DFT results

Within rigid-ion Morse (force field), Zn2SnGeO6 (C2/m) is found to have a transverse speed of sound in a polycrystal of 3.617 km/s and an elastic Debye temperature of 531.9 K.

the calcium titanium tin oxide Ca₂TiSnO₆ (#146) was studied in rigid-ion Morse (force field), where its transverse speed of sound in a polycrystal equals 3.926 km/s and its elastic Debye temperature equals 556.9 K.

Within PET-OMat-S (machine-learned potential), CuIr₃ intermetallic (#221) is found to have a transverse speed of sound in a polycrystal of 2.044 km/s and an elastic Debye temperature of 283.6 K.

Within GFN1-xTB (tight binding), the indium aluminum gallium nitride In₃AlGaN₅ (#8) is found to have a transverse speed of sound in a polycrystal of 2.587 km/s and an elastic Debye temperature of 347.4 K.

ordered Cs₀.₂₅K₀.₇₅F (#221) was studied in PBEsol, where its transverse speed of sound in a polycrystal equals 2.145 km/s and its elastic Debye temperature equals 257.4 K.

Within PET-OMat-S (machine-learned potential), In₅Al₃P₂Sb₆ (#6) is found to have a transverse speed of sound in a polycrystal of 2.218 km/s and an elastic Debye temperature of 233.6 K.

Within PBE, ordered Si₀.₇₅Ge₀.₂₅C (#215) is found to have a transverse speed of sound in a polycrystal of 6.701 km/s and an elastic Debye temperature of 989.5 K.

Within PBEsol, In₂SiGeO₇ (#8) is found to have a transverse speed of sound in a polycrystal of 3.116 km/s and an elastic Debye temperature of 448.3 K.

K₄CdAsP (#160) was studied in PET-OMat-S (machine-learned potential), where its transverse speed of sound in a polycrystal equals 1.781 km/s and its elastic Debye temperature equals 175.7 K.

Within PBEsol, the scandium aluminum oxide Sc₃AlO₆ (#146) is found to have a transverse speed of sound in a polycrystal of 4.799 km/s and an elastic Debye temperature of 723.9 K.

Within SevenNet-0 (machine-learned potential), Cu₄SiGeO₈ (#119) is found to have a transverse speed of sound in a polycrystal of 2.653 km/s and an elastic Debye temperature of 393.1 K.

Within rigid-ion Morse (force field), the barium strontium titanium oxide BaSr₂Ti₃O₉ (#156) (remark: doubtful) is found to have a transverse speed of sound in a polycrystal of 4.141 km/s and an elastic Debye temperature of 593.6 K.

Zr2HfTiGe4Si4 (C2) was studied in PET-OMat-S (machine-learned potential), where its transverse speed of sound in a polycrystal equals 3.511 km/s and its elastic Debye temperature equals 450.6 K.

the tantalum niobium tungsten carbide TaNb₂W₃C₅ (#8) was studied in PET-MAD-S 1.6 (machine-learned potential), where its transverse speed of sound in a polycrystal equals 3.257 km/s and its elastic Debye temperature equals 480.6 K.

Zr₂VZn₃ intermetallic (#166) was studied in PET-OMat-S (machine-learned potential), where its transverse speed of sound in a polycrystal equals 2.346 km/s and its elastic Debye temperature equals 304.4 K.

YTiO3 (R3c) was studied in SevenNet-l3i5 (machine-learned potential), where its transverse speed of sound in a polycrystal equals 3.131 km/s and its elastic Debye temperature equals 454.7 K.